DFT results

HSE06@PBE gives CsAu in Pm-3m a computed minimum direct band gap of 1.499 eV.
HSE06@PBE predicts that Al₂CaC₂ in P3̄m1 has a computed minimum direct band gap of 2.860 eV.
HSE06 predicts that nickel(II) telluride in P6₃/mmc (on the lattice of PdTe) has a computed bandgap of 0.00 eV.
PBEsol+SOC gives GaAlN2 in R3m (at 1.5 GPa) a computed bandgap of 2.80 eV.
LDA gives CoTe in P63/mmc (remark: doubtful) a density of states within about 0.2 eV of the Fermi energy of 0.755 states/eV per atom.
GFN1-xTB (tight binding) predicts that SbAl₃As₄ in P4̄3m has a lowest Γ-point phonon frequency excluding acoustic modes (imaginary reported as negative) of -29.51 cm^-1.
PBEsol gives Al₃BN₄ in P4̄3m a volume per atom of 9.2 Å^3/atom.
TPSS gives sodium hexafluoroantimonate in Fm3̄m (+3% uniaxial strain along [111], other dimensions held) (remark: doubtful) a mh* (harmonic average over directions) of 6.019 m0.